At the DFT (PBEsol) level, a neutral potassium monovacancy in cubic K₂OsBr₆ (36-atom host supercell, chemical potentials taken from the elemental phases) shows a formation energy of 3.58 eV. According to DFT (PBE), the (001) surface of FeSi-type CoSi (6.6 Å thick layer) (remark: doubtful: it includes the strain energy of another functional's geometry) has a surface formation energy of 1.86 J m⁻². At the DFT (PBE) level, ordered Sc₀.₈In₀.₂N [Immm] (remark: without LO-TO splitting) shows a highest phonon wavenumber at q = 0 (without LO–TO splitting) of 606 cm-1. At the PBE+D4 level, a cadmium-for-indium substitution (next to 1 In and 3 Se) in ordered InSe₀.₅S₀.₅ [P-6m2] (1-in-16 replacement) (remark: doubtful: the moment doesn't fit the electron count, so bands are partly filled on this k-mesh) shows a net spin magnetization integrated over the cell of 0.527 μ_B and a largest single-site spin moment (m_max) of 0.029 μ_B. According to rVV10, a 2D form of GeSb₂Te₄ [R3m] (1 monolayer) (remark: doubtful) has a VBM depth below vacuum of 4.74 eV. At the r2SCAN meta-GGA level, La₂BC₃ [Amm2] shows a D(E) averaged from about 0.4 eV below to about 0.4 eV above EF of 0.231 states/eV per atom. At the PET-OMat-S (machine-learned potential) level, a neutral W interstitial in TaWS3Te [P3m1] (24-atom cell, from the pure elements) (remark: doubtful: it includes the strain energy of another functional's geometry) shows a formation energy of 0.82 eV. According to WC, Mn3Ir [P63/mmc] has a D(E) averaged from about 0.2 eV below to about 0.2 eV above EF of 1.069 states/eV per atom. At the DFT (PBEsol) level, the (111) surface of Rb2SbBr6 [Fm-3m] (12.3 Å film) shows a D(E) averaged from about 0.2 eV below to about 0.2 eV above EF of 0.322 states/eV per atom. According to DFT-LDA, a neutral molybdenum-on-tantalum antisite in TaMoS₄ [P-6m2] (24-atom host supercell, chemical potentials taken from the elemental phases) (remark: doubtful: it includes the strain energy of another functional's geometry) has a formation energy of 0.38 eV. At the r2SCAN meta-GGA level, a nitrogen-for-oxygen substitution (next to 2 Si) in TiSi₂O₆ [C222] (16.7% N-doped) shows a net spin magnetization integrated over the cell of 1 μ_B and a largest single-site spin moment (m_max) of 0.545 μ_B. At the optB88-vdW level, a 2D form of GeBi₂Te₄ [R-3m] (thickness of 2 layers) shows a VBM depth below vacuum of 5.18 eV. At the PET-OMat-S (machine-learned potential) level, Co₆NiPdSi₈ [R3] shows a bulk modulus of 209 GPa. According to DFT (PBE), a neutral oxygen monovacancy (next to 1 Ge and 2 Si) in ordered Ge₀.₅Si₀.₅O₂ [P2₁/c] (36-atom host supercell, chemical potentials taken from the elemental phases) has a formation energy of 4.91 eV. According to PBE+D3(BJ), a sheet of VSSe [P3m1] (1 layer) (remark: doubtful) has a formation energy per atom of -0.72 eV per atom. At the DFT-LDA level, an antimony-for-tungsten substitution in TaWTe₄ [P-6m2] (1-in-4 replacement) shows a D(E) averaged from about 0.4 eV below to about 0.4 eV above EF of 0.603 states/eV per atom.